Computed values

rs-AlN doped with 2.08 cation% Hf and 2.08 anion% C, 0 GPa, Al47HfCN47 quasirandom supercell, single configuration | r²SCAN+rVV10 | effective coordination number of C 5.9 | mean bond length of C 2.030 Å
reaction Ru(acac)2(CO)2* → Ru(acac)2(CO)* + CO* on Al-terminated RuAl(100) precovered with 22.3 Ru per nm², 1.61 nm² cell, acac: acetylacetonate | harmonic transition-state theory on RPBE//rev-vdW-DF2 (remark: the program warned about an electronic state; the search may have missed a lower arrangement of the layer; may be too fast, as any rise to the separated fragments isn't counted) | log10 of the forward rate constant in s⁻¹ (200 °C) 1.0 | log10 of the forward rate constant in s⁻¹ (300 °C) 3.3 | log10 of the forward rate constant in s⁻¹ (400 °C) 4.9 | log10 of the reaction probability per collision from the gas (300 °C) -4.0